DFT results

SiO2-covered Si(110) capped with HfO2, Si dangling bond (backed by three Si, a centre of the Pb family) with added H near the interface, 0.6 Å into the Si from interface 4, the lower (110) face of Si against SiO2
functional: HSE06
remark: one site in one model; a lower structure may be missing; this method missed its lab check
binding energy (positive = bound) relative to interstitial H located 6.5 Å into the Si, with the Fermi level at the Si valence band maximum: 2.02 eV
binding energy with respect to the hydrogen interstitial 6.5 Å deep in the silicon (positive when bound) for a Fermi level in the middle of the silicon band gap: 2.59 eV
H binding energy referenced to an interstitial site 6.5 Å inside the Si (Fermi energy at the CBM of Si, positive if favorable): 2.23 eV

the aqueous cleavage of the Si-F bond of Si(OH)3-F by acid hydrolysis with H3O⁺, 4 further explicit waters, etchant at 1 mol/L, an alternative to the lowest path found, associative path
functional: r2SCAN-D4/SMD//B3LYP-D4
remark: this method missed its lab check; probably too high, as the hydronium must stay beside the bond
effective activation Gibbs energy at 25 °C (maximum rise above the lowest preceding minimum, reactants included): 83.9 kJ/mol

amorphous SiO2 with 4.1 OH per nm², reaction O-H* + O-PCl2* → (O)2PCl* + HCl (later ligand exchange; following O-H* + PCl3 → O-PCl2* + HCl; the grafted P is bonded to one O of the surface), 1.45 nm² cell
functional: ωB97M-V//r2SCAN+rVV10
remark: not checked against measurements; one patch of a glass that a learned potential made
energy of reaction to the separated products: 0.26 eV
reaction energy to separated products at the most favourable site found: 0.20 eV
reaction energy, final state = products on the surface before desorption: -0.05 eV
desorption energy of the gaseous product: 0.32 eV

amorphous Ga-Zn oxide (Ga:Zn = 1:1), O atom (neighbours Ga at 1.84 Å (which has 4 O), Zn at 1.98 Å (4 O), Zn at 2.04 Å (4 O), Zn at 2.21 Å (4 O)), defect-free, quenched sample 1, 1 eV broadening, energy scale calibrated to ZnO's measured peak
functional: LAK with a full core hole on r2SCAN geometries
remark: such values missed their lab check; a learned potential made the glass
O K-edge absorption threshold (taken at a cross-section of 0.25 Mb): 532.47 eV
O K-edge absorption centroid position in the 528–548 eV window: 538.52 eV
O K-edge XAS peak position (1st of 2 peaks): 534.6 eV
O K-edge absorption peak energy (2nd of 2 peaks): 544.7 eV

gas-phase dissociation SePh2 → SePh + Ph
functional: ωB97M-V//ωB97X-D3(BJ)
remark: not checked against measurements
dissociation energy at 0 K: 3.04 eV

HfZrO4 (Pc, no. 7), complex formed by a Ti-for-Hf substitution and a Sr-for-Hf substitution, polar orthorhombic phase, Hf and Zr in alternate (001) planes, charge -1, spin 1/2, about C1 symmetry, nucleus: Zr with 7 O at 2.02 to 2.40 Å, 2.1 Å from the atom with the most spin
functional: DD-PBE0 on HSE06 geometries
remark: this charge is never the stable one; the isotropic part is numerically unsure by about 3 MHz; the isotropic part lacks core polarization
a_iso(⁹¹Zr): 12.7 MHz

4H-SiC, complex formed by a H interstitial and a vanadium-for-Si substitution, 4H polytype, charge +1, spin 1/2, on the quasi-cubic site of Si, about C1 symmetry, nucleus: V with 1 H at 1.85 Å, 4 C at 1.89 to 2.19 Å and 3 Si at 2.55 to 2.62 Å, part of the defect and with the most spin
functional: r2SCAN on HSE06 geometries
N↑ − N↓ in the atom's Voronoi cell: 0.897 electrons

the gas-phase ion-pair formation e⁻ + PtCl2(tmeda) → PtCl2⁻ + tmeda⁺ + e⁻, tmeda: tetramethylethylenediamine
functional: ωB97M-V//ωB97X-D3(BJ)
remark: not checked against measurements
thermochemical reaction threshold ΔE(0 K): 6.98 eV

reaction SiH4* + Br* → SiH3* + HBr* on Si-terminated tetragonal MoSi2(112) precovered with 6.5 Br per nm², 1.24 nm² cell
functional: RPBE//rev-vdW-DF2
remark: the surface itself rearranges; the layer rearranges into a higher form than its reference, and a lower one may exist; the layer has a lower arrangement that the search missed
reverse barrier referenced to the products adsorbed separately: 1.68 eV

monoclinic HfO2(001) film on an amorphous SiO2 substrate, Hf atom (bonded to 4 O at 1.94 to 2.23 Å and 1 Hf at 3.23 Å; 1.7 Å from the defect's centre; 1.0 Å into the monoclinic HfO2 from the interface) at an O vacancy (charge 0; 0.8 Å into the monoclinic HfO2 from the interface) in a stack
functional: PBEsol ΔSCF on HSE06 geometries
remark: atoms' shifts narrowly missed their lab check; one small model of the interface; the frozen core made Hf's shifts 21% too large in test molecules
ΔEB(Hf 4f) relative to the average inside defect-free monoclinic HfO2: -0.54 eV
Hf 4f core-level shift in the initial-state approximation, referenced to the average over interior sites of defect-free m-HfO2: -0.38 eV
final-state component of the Hf 4f CLS vs. the mean line in the interior of pristine m-HfO2: -0.16 eV

H-terminated Si(111), reaction CH3(g) + H* → CH4(g) (abstraction by a radical) at a surface Si atom, 1.15 nm² cell
functional: r2SCAN+rVV10
remark: not checked against measurements
pre-reaction adsorption energy, negative when bound: -0.08 eV
reaction energy ΔE, separated reactants → separated products: -1.19 eV
energy change from separated reactants to products still adsorbed on the surface: -1.27 eV
desorption energy of the gaseous product: 0.08 eV

the reaction HCOOH* → CHOH* + O* on Mo(321) precovered with 7.2 Cl per nm², 1.11 nm² cell
functional: harmonic transition-state theory on RPBE//rev-vdW-DF2
remark: the layer rearranges into a higher form than its reference, and a lower one may exist; the reactant is unbound in this method, so this means little
base-10 logarithm of the forward reaction rate constant in s⁻¹ at 200 °C: 8.9
base-10 logarithm of the forward reaction rate constant in s⁻¹ at 300 °C: 9.6
base-10 logarithm of the forward reaction rate constant in s⁻¹ at 400 °C: 10.2

otherwise adsorbate-free AlN(10-10) surface, reaction Al(CH3)3(g) + NH2* → NH(Al(CH3)2)* + CH4(g) (exchange with a surface group; the two bonds swap partners) at a surface Al atom, a neighbouring N bears H, 1.23 nm² cell
functional: transition-state theory on ωB97M-V//r2SCAN+rVV10
remark: not checked against measurements
log10 r (r in s⁻¹ per free site), from the gas phase at 1 Torr and 1100 °C: 0.4
log10 r (r in s⁻¹ per free site), from the gas phase at 1 Torr and 1350 °C: 0.2
log10 r (r in s⁻¹ per free site), from the gas phase at 1 Torr and 1600 °C: 0.1
log10 k (s⁻¹) for barrier crossing from the adsorbed state, 1100 °C: 6.8
log10 k (s⁻¹) for barrier crossing from the adsorbed state, 1350 °C: 7.8
log10 k (s⁻¹) for barrier crossing from the adsorbed state, 1600 °C: 8.6

wurtzite GaN, complex formed by a Be-for-Ga substitution and a Be-for-Ga substitution, charge -1, Cs symmetry, local vibrational mode: the highest of 9
functional: r2SCAN
remark: may lie within the host's longitudinal optical band
fraction of the mode's kinetic energy on the defect Be atom that is closer to its nearest N: 0.52
fractional contribution to the kinetic energy of the mode from one nitrogen atom located 1.70 Å from the defect beryllium: 0.19
fractional contribution to the kinetic energy of the mode from one nitrogen atom located 1.71 Å from the defect beryllium: 0.07
fractional contribution to the kinetic energy of the mode from one nitrogen atom located 1.72 Å from the defect beryllium: 0.04
angle between the c axis and the displacement of the defect Be atom with the shorter nearest-N distance: 89 deg

AlAs (001) (clean, c(4x4) beta reconstruction), neutral Ga atom on Al's site, 1.28 nm² cell
functional: r2SCAN+rVV10
mean distance from Ga in the third atomic layer to its bonded host neighbours: 2.41 Å
⟨d(Ga–host)⟩, layer 5: 2.45 Å
mean length of the Ga atom's bonds to the host (in the seventh atomic layer): 2.46 Å
mean Ga–host bond distance at a ninth-layer site: 2.46 Å

amorphous indium zinc oxide with an atomic In:Zn ratio of 1:2, O atom (neighbours Zn at 1.91 Å (which has 4 O), Zn at 1.98 Å (5 O), In at 2.07 Å (6 O), Zn at 2.12 Å (5 O)), defect-free, quenched sample 2, 1 eV broadening, energy scale calibrated to ZnO's measured peak
functional: r2SCAN with half a core hole
remark: such values missed their lab check; a learned potential made the glass
O K-edge absorption threshold (taken at a cross-section of 0.25 Mb): 531.94 eV
O K-edge absorption centroid position in the 528–548 eV window: 538.93 eV
O K-edge XAS peak position (1st of 3 peaks): 533.9 eV
O K-edge absorption peak energy (2nd of 3 peaks): 537.5 eV
position of the 3rd of 3 oxygen K-edge X-ray absorption peaks: 539.1 eV

process H3PO4 + SiH2(OH)(GeH3) → H2O + P(O)(OH)2(OSiH2GeH3) in the aqueous phase, undissociated molecules at 1 mol/L in pure water, no explicit solvent
functional: LC-ωPBE-D3(BJ)/SMD//B3LYP-D4
remark: checked against only a few measurements
ΔrG(25 °C): 0.7 kJ/mol

IrSi (Pnma, no. 62), Co interstitial
functional: PBEsol on r2SCAN geometries
remark: not checked against measurements
solution energy of Co relative to bulk Co: 0.78 eV

a-Ta2O5 (4.7 OH/nm²), band of the Ta-O stretch of OH bonded to Ta (the lower in wavenumber of 2 such; one mode per cell), 1.3 nm² cell
functional: PBEsol
remark: such values missed their lab check in r2SCAN+rVV10; one small patch, and a learned potential made the glass; less sure, as it couples to atoms that were held
band position (harmonic approximation): 549 1/cm

amorphous indium zinc oxide with an atomic In:Zn ratio of 2:1, In atom (bonded to 5 O; 3.34 Å from the defect) at an O vacancy holding two H (charge 0; as two H on metals; the missing O was bonded to 3 In and 1 Zn; nearest metals In at 2.0 Å, In at 2.1 Å, In at 2.4 Å, Zn at 2.7 Å and In at 3.3 Å)
functional: HSE06 on r2SCAN geometries
remark: such values missed their lab check, which had only other elements; a learned potential made the glass
¹¹⁵In NMR quadrupolar coupling parameter C_Q: -190 MHz

Ru (P6_3/mmc, no. 194), Cu-Cl complex (substitutional Cu and off-center substitutional Cl on two Ru sites), supercell of 96 sites, pair distance 2.81 Å, ideal sites 2.71 Å apart, 1 shared host neighbour, Cl with 3 neighbouring Ru
functional: RPBE on rescaled r2SCAN geometries
remark: the same calculation in r2SCAN missed its lab check on indium's pairs in Cu and Ag; may include binding to the vacancy beside Cl
pair binding energy (positive when binding is favorable): 0.313 eV

short-circuited MoSi2(110)/wurtzite ZnO(0001)/MoSi2(110) capacitor, 8 cation planes thick, tetragonal MoSi2 strained to fit the film, abrupt single-domain model
functional: PBEsol on r2SCAN+rVV10 geometries
remark: not checked against measurements; the electrode is strained by up to 5.6%; carriers spilled into the film in r2SCAN+rVV10, so barriers and fields reflect a pinned band edge, not the interface
through-thickness electric field in the film (positive along P, negative against it): 3.8 MV/cm

BN (F-43m, no. 216), complex formed by a B vacancy and a Si-for-B substitution, charge 0, spin 1, about Cs symmetry, nucleus: Si with 4 N at 1.62 to 1.72 Å, part of the defect, 4.0 Å from the atom with the most spin
functional: r2SCAN on HSE06 geometries
N↑ − N↓ in the atom's Voronoi cell: 0.004 electrons

reaction Cu(hfac)(vtms)(g) + 1/2 CH3CH2OH(g) → Cu(s) + Hhfac(g) + vtms(g) + 1/2 CH3CHO(g), Hhfac: hexafluoroacetylacetone (enol), hfac: hexafluoroacetylacetonate, vtms: vinyltrimethylsilane, SiC5H12
functional: rev-vdW-DF2
remark: this method missed its lab check, putting depositions too far uphill
reaction energy (electronic): 0.41 eV
Gibbs reaction energy at 200 °C, all gases at 1 bar each: -0.56 eV
Gibbs reaction energy at 300 °C, all gases at 1 bar each: -0.74 eV
Gibbs reaction energy at 400 °C, all gases at 1 bar each: -0.92 eV

a-InGaZnO (In:Ga:Zn = 1:3:6), O atom (bonded to 1 Ga and 3 Zn at 1.87 to 2.11 Å), defect-free, quenched sample 7
functional: LAK on r2SCAN geometries
remark: such values missed their lab check; a learned potential made the glass
oxygen-17 quadrupolar coupling C_Q: 2.59 MHz

the gas-phase protolysis WCl3F2 + HF → WCl2F3 + HCl
functional: ωB97X-D3(BJ)
R_W–Cl (reacting bond in reactant 1): 2.22 Å
Mayer bond order (MBO) of the reactive W–Cl bond in the first reactant: 1.25
Hirshfeld charge of W in the first reactant: 0.70 e
bond distance d(H–F) (reactant 2, reacting bond): 0.93 Å
Mayer bond order in reactant 2 of the H–F bond involved in the reaction: 0.97

alpha-Al2O3, complex formed by a Cu interstitial and a C-for-O substitution, charge 0, spin 1/2, about C1 symmetry, nucleus: Al with 5 O at 1.84 to 2.12 Å, 1 C at 1.93 Å and 1 Cu at 2.21 Å, 2.21 Å from the atom with the most spin
functional: DD-PBE0 on HSE06 geometries
²⁷Al quadrupolar coupling constant: -17.1 MHz
N↑ − N↓ in the atom's Voronoi cell: 0.010 electrons

bixbyite In2O3 (Ia-3, no. 206), complex formed by a Ti-for-In substitution and a Mg-for-In substitution, charge +1, spin 1/2, on the In site with 6 O at a mean 2.18 Å and the In site with 6 O at a mean 2.19 Å, about C1 symmetry, nucleus: Mg with 6 O at 2.07 to 2.48 Å, part of the defect, 2.48 Å from the atom with the most spin
functional: PBEsol on HSE06 geometries
remark: a lower, rearranged state exists
²⁵Mg nuclear quadrupole coupling constant: 6.82 MHz
N↑ − N↓ in the atom's Voronoi cell: -0.002 electrons

a-InGaZnO (In:Ga:Zn = 5:1:6), Zn atom (neighbours O at 1.86, 1.92, 1.98 and 2.29 Å; nearest metal Zn at 2.70 Å; 2.68 Å from the defect) at an O vacancy (charge +2; the missing O was bonded to 1 In and 2 Zn; nearest metals In at 2.2 Å, Zn at 2.7 Å, Zn at 2.8 Å, Zn at 2.8 Å and Zn at 3.0 Å)
functional: HSE06 ΔSCF on r2SCAN geometries
remark: not checked against measurements; a learned potential made the glass; includes a lasting rearrangement of the glass; without the cell's charged background, about 0.2 eV higher per unit of positive charge
Zn 2p core-level binding energy shift relative to the Zn average in the defect-free film: 0.46 eV

diffusion of P toward the bulk at the Al/Ir-terminated IrAl(110) surface, 2.0 P atoms/nm², from its most stable site on the surface to that 2.15 to 4.3 Å deep
functional: rev-vdW-DF2 + harmonic transition-state theory
remark: not checked against measurements; a whole plane shifted sideways, so it may depend on the slab's size; a lower route may have been missed; rough, as the saddle is mainly a motion of other atoms; the saddle leads to a state with a displaced host atom
decimal logarithm of the rate constant k in reciprocal seconds at 200 °C: -51.6
decimal logarithm of the rate constant k in reciprocal seconds at 300 °C: -40.4
decimal logarithm of the rate constant k in reciprocal seconds at 400 °C: -32.5

reaction Ru(EtCp)2* → Ru(EtCp)* + (EtCp)* on Al-terminated RuAl(100) precovered with 13.6 H per nm², 1.61 nm² cell
functional: harmonic transition-state theory on optB88-vdW//rev-vdW-DF2
remark: the same calculation in rev-vdW-DF2 missed its lab check on clean surfaces' barriers; any barrier to entering the layer is left out; DFT didn't follow the whole path; may be too fast, as any rise to the separated fragments isn't counted
log10 of the reactive sticking coefficient at 300 °C, neglecting site blocking by the layer: -0.9

a-InGaZnO (In:Ga:Zn = 1:4:1), Zn atom (bonded to 5 O; 3.84 Å from the defect) at an O vacancy with one H 2.0 Å away (charge -1; as H on metal; the missing O was bonded to 1 In and 2 Ga; the metals nearest to the vacant site are Ga at 1.5 Å, In at 1.6 Å, Ga at 2.3 Å, Ga at 3.3 Å and Zn at 3.6 Å)
functional: LAK on r2SCAN geometries
remark: such values missed their lab check; a learned potential made the glass; metals trap two of the electrons, and in HSE06 such forms are almost never as stable as charge +1
⁶⁷Zn quadrupolar coupling constant C_Q: -17.0 MHz